crystal	space group	case	theory	maximum directional lattice thermal conductivity κ<sub>lat</sub> at T = 90 K (BTE with HSE06 force constants) [W m⁻¹ K⁻¹]	direction-averaged LTC in the isotopically pure limit at 90 K (phonon BTE at the HSE06 level) [W m⁻¹ K⁻¹]	four-phonon scattering fraction for heat-carrying phonons at 90 K (BTE, HSE06) [%]	thermal-conductivity-weighted median phonon mean free path at 90 K from HSE06 BTE calculations [nm]	lattice thermal conductivity along the a axis at 90 K from the Boltzmann transport equation with HSE06 [W m⁻¹ K⁻¹]	HSE06-BTE κ<sub>l</sub> ∥ b at 90 K [W m⁻¹ K⁻¹]
Ba1 Ga2 S6 Si1	P1	temperature: 90	HSE06	2.76	2.50	6.0	70.7	2.37	2.64